Computed values

When the •Si≡O3 defect near the SiO2/Si(110) interface (4.3 Å into the amorphous SiO2 from interface 2, total charge 0, reaction: Si-H + H2O → Si-OH + H2) is calculated with DFT-HSE06 (remark: one path at one site in one model; may include a change elsewhere in the stack; not checked against measurements), the energy of the transition state relative to the neutral passivated site alone and H2O in the gas is 1.47 eV and the energy of the final state relative to the neutral passivated site alone and H2O in the gas is -0.64 eV.
We ran HISS on a Si3≡Si• dangling bond near the HfO2/Si(001) interface (0.7 Å into the Si from interface 2, the lower (001) face of Si against HfO2, total charge 0, reaction: Si-F + H2O → Si-OH + HF) (remark: one path at one site in one model; an end point may not be fully relaxed; more than one step, with one saddle converged; not checked against measurements) and found that its energy of the transition state relative to the neutral passivated site alone and H2O in the gas is 0.18 eV.
We ran DFT-HSE06 on a Si3≡Si• dangling bond near the HfSiO4/Si(001) interface (0.5 Å into the Si from interface 2, the lower (001) face of Si against HfSiO4, total charge 0, reaction: Si-Cl + H2O → Si-OH + HCl) (remark: one path at one site in one model; more than one step, with one saddle converged; not checked against measurements) and found that its energy of the transition state relative to the neutral passivated site alone and H2O in the gas is 1.00 eV.
We ran r²SCAN+rVV10 on Ge dangling bond back-bonded to two Ge and one O near the HfO2/Ge(001) interface (0.4 Å into the Ge from interface 2, the lower (001) face of Ge against HfO2, total charge 0, reaction: Ge-H + H2O → Ge-OH + H2) (remark: one path at one site in one model; an end point may not be fully relaxed; may include a change elsewhere in the stack; more than one step, with one saddle converged; not checked against measurements) and found that its energy of the transition state relative to the neutral passivated site alone and H2O in the gas is -0.12 eV.
When a near-interface Ge dangling-bond defect backed by one Ge and two Si at SiO2 on relaxed Si0.5Ge0.5(001) (1.4 Å into the Si0.5Ge0.5 from interface 1, total charge 0, reaction: Ge-Cl + H2O → Ge-OH + HCl) is calculated with DFT-HSE06 (remark: one path at one site in one model; more than one step, with one saddle converged; not checked against measurements), the energy of the transition state relative to the neutral passivated site alone and H2O in the gas is 1.16 eV.